Computed values

Crystal, Space group, experiment, Method, Result
C9H9NO3, P-1, -, r2SCAN+rVV10 shifted to the HSE06 gap, real part of the refractive index at 589 nm with the electric field 39° off the b axis 1.52; index of refraction at 589 nm along a principal axis tilted 45° from a 1.92; refractive index n for 589 nm light polarised at 52° to the c axis 3.28
AcCoIO6, P312, -, r2SCAN shifted to the HSE06 gap, n_o(589 nm) 1.97; refractive index n_c at 589 nm 1.88
Ba3As2S8, P21/c, -, r2SCAN+rVV10 shifted to the HSE06 gap, index of refraction at 589 nm along a principal axis tilted 29° from a 2.36; RI at 589 nm (along b) 2.43; refractive index n for 589 nm light polarised at 29° to the c axis 2.44
Na4Au2BiAs, Amm2, -, r2SCAN shifted to the HSE06 gap + spin-orbit coupling, refractive index n along [100] at λ = 589 nm 2.70; RI at 589 nm (along b) 3.21; refractive index n_c at 589 nm 4.59
YAgOSe, P4/nmm, -, r2SCAN shifted to the HSE06 gap, n_o(589 nm) 2.89; refractive index n_c at 589 nm 2.83
ThPaSi2O8, I-4m2, -, r2SCAN shifted to the HSE06 gap, n_o(589 nm) 1.80; refractive index n_c at 589 nm 1.84
Hf2ON2, P1, -, r2SCAN shifted to the HSE06 gap, index of refraction at 589 nm along a principal axis tilted 47° from a 2.54; real part of the refractive index at 589 nm with the electric field 43° off the b axis 2.58; refractive index n for 589 nm light polarised at 35° to the c axis 2.60
Zn2PAt, I-42d, -, r2SCAN+rVV10 shifted to the HSE06 gap, n_o(589 nm) 3.00; refractive index n_c at 589 nm 2.89
C16H15NOS, Cc, -, r2SCAN+rVV10 shifted to the HSE06 gap, RI at 589 nm (along b) 1.77; index of refraction at 589 nm along a principal axis tilted 38° from a 1.81; refractive index n for 589 nm light polarised at 38° to the c axis 1.88
Sr2CoN2, C2/m, -, r2SCAN shifted to the HSE06 gap, RI at 589 nm (along b) 2.57; refractive index n for 589 nm light polarised at 20° to the c axis 3.04; index of refraction at 589 nm along a principal axis tilted 54° from a 3.62
PrAsO4, I41/a, -, r2SCAN shifted to the HSE06 gap, n_o(589 nm) 1.90; refractive index n_c at 589 nm 1.88
Pt(NH3)4Cl2, I4/mmm, -, r2SCAN+rVV10 shifted to the HSE06 gap, n_o(589 nm) 1.67; refractive index n_c at 589 nm 1.68
TlIBr, I4/mmm, -, r2SCAN shifted to the HSE06 gap + spin-orbit coupling, n_o(589 nm) 2.20; refractive index n_c at 589 nm 3.60
SrTiTeO6, P312, -, r2SCAN shifted to the HSE06 gap, n_o(589 nm) 1.99; refractive index n_c at 589 nm 1.86
Na2LiCoF6, I4/m, -, r2SCAN+U shifted to the HSE06 gap, n_o(589 nm) 1.51; refractive index n_c at 589 nm 1.50
ZnIn2F4, I4/mmm, -, r2SCAN shifted to the HSE06 gap, n_o(589 nm) 2.14; refractive index n_c at 589 nm 2.11
gamma-PbGe4O9, -, "PbGe4O9 (otjisumeite): refractive index = 1.92 (single crystal, at 589 nm, least principal value)", r2SCAN shifted to the HSE06 gap, refractive index n for 589 nm light polarised at 16° to the c axis 1.87; RI at 589 nm (along b) 1.92; index of refraction at 589 nm along a principal axis tilted 40° from a 1.93
C17H19MnO2, P-1, -, r2SCAN+rVV10 shifted to the HSE06 gap, refractive index n for 589 nm light polarised at 43° to the c axis 1.78; index of refraction at 589 nm along a principal axis tilted 21° from a 1.81; real part of the refractive index at 589 nm with the electric field 11° off the b axis 1.87
KSi2P3, C2/c, -, r2SCAN shifted to the HSE06 gap, index of refraction at 589 nm for light polarized perpendicular to the ab-plane 3.01; RI at 589 nm (along b) 3.04; refractive index n along [100] at λ = 589 nm 3.04
Tl3Mg2Cl7, Cmmm, -, r2SCAN+rVV10 shifted to the HSE06 gap, refractive index n along [100] at λ = 589 nm 2.02; RI at 589 nm (along b) 2.00; refractive index n_c at 589 nm 2.02
Rb4HgP2S8, P-1, -, r2SCAN+rVV10 shifted to the HSE06 gap, real part of the refractive index at 589 nm with the electric field 14° off the b axis 2.05; index of refraction at 589 nm along a principal axis tilted 31° from a 2.08; refractive index n for 589 nm light polarised at 26° to the c axis 2.27
Tl2TcBr4Cl2, C2/m, -, r2SCAN+rVV10 shifted to the HSE06 gap, index of refraction at 589 nm along a principal axis tilted 51° from a 2.43; RI at 589 nm (along b) 2.50; refractive index n for 589 nm light polarised at 14° to the c axis 2.53
TlPuGeS4, P-1, -, r2SCAN+rVV10 shifted to the HSE06 gap, real part of the refractive index at 589 nm with the electric field 52° off the b axis 2.43; real part of the refractive index at 589 nm with the electric field 38° off the b axis 2.50; index of refraction at 589 nm along a principal axis tilted 29° from a 2.55
Rb3Bi2InS6, C2/m, -, r2SCAN shifted to the HSE06 gap + spin-orbit coupling, index of refraction at 589 nm for light polarized perpendicular to the ab-plane 2.78; refractive index n along [100] at λ = 589 nm 3.23; RI at 589 nm (along b) 3.23
ordered Ba0.8Ca0.2S, R-3m, -, r2SCAN+rVV10 shifted to the HSE06 gap, n_o(589 nm) 2.21; refractive index n_c at 589 nm 2.22
SrLa4Al4TiO15, Pmma, -, r2SCAN shifted to the HSE06 gap, refractive index n along [100] at λ = 589 nm 2.10; RI at 589 nm (along b) 2.10; refractive index n_c at 589 nm 2.11
C10H9AgF3N3O3S, P-1, -, r2SCAN+rVV10 shifted to the HSE06 gap, index of refraction at 589 nm along a principal axis tilted 46° from a 1.53; real part of the refractive index at 589 nm with the electric field 39° off the b axis 1.74; index of refraction at 589 nm along a principal axis tilted 45° from a 1.76
AgHg2AlSe4, I-42m, -, r2SCAN+rVV10 shifted to the HSE06 gap, n_o(589 nm) 3.02; refractive index n_c at 589 nm 3.00
Ba4TiSn3Si12O36, P312, -, r2SCAN shifted to the HSE06 gap, n_o(589 nm) 1.67; refractive index n_c at 589 nm 1.66
C5H5NO3SZn, P21/c, -, r2SCAN+rVV10 shifted to the HSE06 gap, RI at 589 nm (along b) 1.68; refractive index n along [100] at λ = 589 nm 1.80; index of refraction at 589 nm for light polarized perpendicular to the ab-plane 1.86
Tl3Ca2OsO6, C2/m, -, r2SCAN shifted to the HSE06 gap, "RI at 589 nm (along b) 2.70; index of refraction at 589 nm along a principal axis tilted 9° from a 2.72; refractive index (589 nm, nearly ⊥ ab plane) 3.06"
In2PuO6, P42/mnm, -, r2SCAN shifted to the HSE06 gap, n_o(589 nm) 2.26; refractive index n_c at 589 nm 2.48